Calculated properties

Ni5FeCo4 in P4/mmm, on the lattice of Mn5FeCo4 by WC → total magnetic moment per atom 1.29 μ_B/atom
Cu4Ge2TeSSe4 in Cm, -3% biaxial strain in the (010) plane by HSE12 → calculated Eg 1.29 eV
GaAl2B2P4N in Imm2, #44 by HSE06 → calculated Eg 1.15 eV
barium niobium tin oxide (Ba3Nb2SnO9) in P-3m1, #164, (10-10)-plane biaxial strain: -1% by r2SCAN → N(E) within ~0.4 eV of EF 0.287 states/eV per atom, strain-induced change in total energy 3.146 meV per atom, mean biaxial stress (tension positive) -3.236 GPa